{"formula": "USn3", "sg": "P4/mmm, #123", "case": "+4.5% biaxial strain in the (110) plane", "xc": "DFT (LDA)", "DOS near E_F (about ±0.4 eV) [states/eV per atom]": 1.777, "strain energy per atom [meV per atom]": 48.09, "mean in-plane stress σ_∥ (positive = tensile) [GPa]": 6.731}
{"formula": "TaWS5", "sg": "C2/c, #15", "xc": "DFT (LDA)", "DOS near E_F (about ±0.4 eV) [states/eV per atom]": 0.552}
{"formula": "CaMgW4O10", "sg": "Amm2", "xc": "DFT-r2SCAN", "DOS near E_F (about ±0.4 eV) [states/eV per atom]": 0.439}
{"formula": "Hf5Ga3", "sg": "P6_3/mcm, #193", "xc": "DFT-r2SCAN", "DOS near E_F (about ±0.4 eV) [states/eV per atom]": 0.643}
{"formula": "Ti12Cu3Ni", "sg": "I4/mmm, #139", "xc": "DFT-r2SCAN", "DOS near E_F (about ±0.4 eV) [states/eV per atom]": 1.022}
{"formula": "TiNi2Si3", "sg": "I4/mmm", "xc": "DFT-r2SCAN", "DOS near E_F (about ±0.4 eV) [states/eV per atom]": 0.429}
{"formula": "Ti5CrMn6", "sg": "Immm, #71", "case": "+3% uniaxial strain along [010]", "xc": "BEEF-vdW", "DOS near E_F (about ±0.4 eV) [states/eV per atom]": 1.015}
{"formula": "W2Pt2AlCu", "sg": "P2_1/m, #11", "case": "-1% biaxial strain in the (001) plane", "xc": "DFT-r2SCAN", "DOS near E_F (about ±0.4 eV) [states/eV per atom]": 0.481, "strain energy per atom [meV per atom]": 2.987, "mean in-plane stress σ_∥ (positive = tensile) [GPa]": -3.543}
{"formula": "Ag4Sn3Se8", "sg": "R-3m, #166", "xc": "DFT-r2SCAN", "DOS near E_F (about ±0.4 eV) [states/eV per atom]": 0.249}
{"formula": "ordered Nb3Mo0.25W0.75", "sg": "I4/mmm, #139", "case": "+0.5% biaxial strain in the (001) plane", "xc": "DFT-r2SCAN", "DOS near E_F (about ±0.4 eV) [states/eV per atom]": 1.084, "strain energy per atom [meV per atom]": 0.741, "mean in-plane stress σ_∥ (positive = tensile) [GPa]": 1.371}
{"formula": "PdPt3Se8", "sg": "R-3, #148", "xc": "DFT-PBEsol", "DOS near E_F (about ±0.4 eV) [states/eV per atom]": 0.587}
{"formula": "TaW3Se7Te", "sg": "P3m1, #156", "xc": "r2SCAN+rVV10", "DOS near E_F (about ±0.4 eV) [states/eV per atom]": 0.244}
{"formula": "Fe14AlSn", "sg": "Cmmm, #65", "case": "-2% biaxial strain in the (010) plane", "xc": "DFT-PBEsol", "DOS near E_F (about ±0.4 eV) [states/eV per atom]": 0.979, "near-E_F spin polarization [%]": 3.72, "maximum site-projected spin moment [Bohr magnetons]": 2.280, "strain energy per atom [meV per atom]": 10.39, "mean in-plane stress σ_∥ (positive = tensile) [GPa]": -7.241}
{"formula": "NpNi2Si2", "sg": "I4/mmm, #139", "xc": "mBEEF", "DOS near E_F (about ±0.4 eV) [states/eV per atom]": 1.146, "maximum site-projected spin moment [Bohr magnetons]": 3.597}
{"formula": "FeGaIn", "sg": "Pmmm", "case": "spins alternating (001) planes", "xc": "DFT-PBEsol", "DOS near E_F (about ±0.4 eV) [states/eV per atom]": 0.734, "maximum site-projected spin moment [Bohr magnetons]": 0.956, "energy relative to the ferromagnetically initialized state [meV per Fe atom]": -6.58}
{"formula": "ordered W0.5Mo0.5VSe4", "sg": "Cm, #8", "case": "-2.4% biaxial strain in the (100) plane", "xc": "DFT (LDA)", "DOS near E_F (about ±0.4 eV) [states/eV per atom]": 0.461}